{"compound": "fluorinated (-111) facet of m-ZrO2 carrying 18.0 F per square nanometre", "system": "reaction Zr(acnac)2* + 2 F* → Zr vacancy + ZrF2(acnac)2(g) (acnac = 4-iminopent-2-en-2-olate) at a top Zr atom (originally bonded to 6 F; already out on the surface, 6.4 Å from its lattice site), reconstructed surface, 1.33 nm² cell", "method": "ωB97M-V//r2SCAN+rVV10", "remark": "not checked against measurements; includes a rearrangement of the surface; the surface has many rebuilt forms, and lower ones may exist; the surface is metastable, as it has a lower form", "desorption energy of the etch product [eV]": 4.14}
{"compound": "amorphous In-Ga-Zn oxide (In:Ga:Zn = 5:1:6)", "system": "Zn atom (bonded to 5 O; 3.78 Å from the defect) at an O vacancy (charge 0; the missing O was bonded to 3 In; nearest metals In at 1.5 Å, In at 2.2 Å, In at 2.6 Å, In at 3.5 Å and Zn at 3.5 Å)", "method": "r²SCAN", "remark": "not checked against measurements; a learned potential made the glass; includes a lasting rearrangement of the glass; with the core hole its sign may differ", "initial-state Zn 1s binding-energy shift (relative to its element's mean in the defect-free film) [eV]": 0.07, "initial-state Zn 1s binding-energy shift (relative to the same atom without the defect) [eV]": -0.02}
{"compound": "O-vacancy defect in low-density a-InGaZnO4 (5.24 g cm⁻³)", "system": "averaged over 3 sites whose O site has 1 In and 2 Ga neighbours", "method": "HSE06", "remark": "a learned potential made the glass; not checked against measurements", "lowest single-hop barrier (charge +2, the vacancy moves) [eV]": 0.78}
{"compound": "H-containing amorphous SiBCN (8 at.% H, simulated as Si28B24N54C8H10)", "system": "reaction Si-N + CH3OH → Si-OCH3 + H-N of one molecule with one Si-N bond, single site chosen for a low-energy TS and product: bond length 1.84 Å, Si under attack bound to 4 N, departing N bound to 3 Si with angles of 108° and 129° to that bond", "method": "PBE0-D3(BJ) on r2SCAN+rVV10 geometries", "remark": "the same calculation in r2SCAN+rVV10 missed its lab check on reaction energies; the glass is a bond-switching model; this glass's gap and easiest reactions may be those of defects", "reaction energy (from the free gas and the empty glass, negative if favourable) [eV]": -2.27}
{"compound": "Ga7AlAs8", "space_group": "F-43m", "system": "W on Al's site, an ordered alloy", "method": "DD-RSH-CAM", "emission width at 300 K (hole capture at charge 0) [eV]": 0.23}
{"compound": "α-cristobalite SiO2(101) with 4.9 single silanols per nm²", "system": "etch step (*NH)Si(CH3)3 + HF(g) → *NH2 + SiF(CH3)3(g) (HF breaking the last Si-N back bond), 1.63 nm² cell", "method": "HSE06-D3(BJ)//r2SCAN+rVV10 with a ωB97M-V cluster correction", "remark": "r2SCAN+rVV10 missed its lab check on barriers; a higher saddle may lie on the way; the saddle covers only a later part of the step", "activation barrier (from the adsorbed state) [eV]": 0.48, "transition-state energy (relative to the separated reactants) [eV]": -0.22, "overall barrier (largest rise from any state to a later one, desorption included) [eV]": 0.55}
{"compound": "gaseous Al(OMe)2", "system": "name: dimethoxoaluminium", "method": "binary-encounter-Bethe (BEB) theory on Hartree-Fock orbitals with an ωB97M-V threshold", "remark": "this method missed its lab check", "peak total electron-impact ionization cross section [Å²]": 11.3}
{"compound": "monoclinic HfO2", "system": "lutetium–tin defect pair (Lu_Hf–Sn_Hf), charge -1, atom: Sn with 7 O at 2.00 to 2.52 Å, part of the defect", "method": "PBEsol ΔSCF on r2SCAN geometries", "remark": "such values missed their lab check, which had only other elements", "core-level Sn 3d binding-energy shift (relative to Sn on Hf's site at charge 0) [eV]": -0.25}
{"compound": "AlRh", "space_group": "Pm-3m, cubic", "system": "stretched along [110], otherwise unconstrained", "method": "r²SCAN", "stiffness of the softest long-wavelength acoustic wave (at 7.5% tensile strain) [GPa]": 0.5}
{"compound": "NbB2", "space_group": "P6/mmm, hexagonal", "system": "vacancy-mediated migration of rhenium, substitutional on the Nb site, paired with V_Nb", "method": "PBEsol on r2SCAN geometries", "remark": "not checked against measurements", "solute-vacancy binding energy (positive if they attract) [eV]": 0.21}
{"compound": "single Ta adatom on monolayer h-BN under 3% of biaxial tension", "method": "r2SCAN+rVV10", "distance to the nearest B atom (at its lowest site) [Å]": 2.22, "height above the clean surface's outermost atom (at its lowest site) [Å]": 1.90, "Bader charge (at its lowest site) [e]": 0.55, "magnitude of its Hirshfeld spin moment (at its lowest site) [μB]": 2.51}
{"compound": "the aqueous cleavage of the Si-Ge bond of SiF3-Ge(GeH3)3 (a cluster model of SiGe) by OH⁻", "system": "3 further explicit waters, etchant at 1 mol/L, associative path", "method": "ωB97M-V/SMD//B3LYP-D4", "remark": "this method missed its lab check; in ωB97M-V/SMD it lies below a neighboring minimum, so is no barrier from that side", "Gibbs energy of the fifth transition state relative to the separated reactants (H transfer, 25 °C) [kJ/mol]": -51.1}
{"compound": "cleavage of the Si–O bond by H3PO4 in water for the Si(OH)F2-OSiH3 cluster model of SiO2", "system": "no further explicit waters, etchant at 1 mol/L, associative path", "method": "LC-ωPBE-D3(BJ)/SMD//B3LYP-D4", "remark": "this method missed its lab check", "Gibbs energy of the product complex relative to the separated reactants (25 °C) [kJ/mol]": 36.6}
{"compound": "adlayer of vtms on Al/Cu-terminated η2-CuAl(001) (axes b < c < a)", "system": "1.23 nm² cell, vtms: vinyltrimethylsilane, SiC5H12", "method": "rev-vdW-DF2", "work function (3.2 per nm²) [eV]": 4.51, "mean Bader charge per adsorbate (3.2 per nm²) [e]": -1.30}
{"compound": "In2O3 in the amorphous state", "system": "In atom (bonded to 6 O; 3.74 Å from the defect) at an O vacancy (charge +2; the missing O was bonded to 4 In; nearest metals In at 2.1 Å, In at 2.3 Å, In at 2.6 Å, In at 2.7 Å and In at 3.3 Å)", "method": "HSE06 on r2SCAN geometries", "remark": "such values missed their lab check, which had only other elements; a learned potential made the glass", "quadrupole coupling C_Q of ¹¹⁵In [MHz]": 182}
{"compound": "missing oxygen atom with 2 added hydrogen atoms near the Al0.25Ga0.75N(0001)/Al2O3 interface", "system": "0.8 Å into amorphous Al2O3 from interface 1 (Ga face, (0001), of Al0.25Ga0.75N)", "method": "HISS", "remark": "one site in one model; a nearby site is lower; a lower state of another sort isn't counted; a lower structure may be missing; not checked against measurements", "binding energy (positive if bound) relative to 2 free H atoms (charge +2 before and after) [eV]": 4.83, "binding energy (positive if bound) relative to 2 free H atoms (Fermi level at mid-gap of Al0.25Ga0.75N) [eV]": 4.83}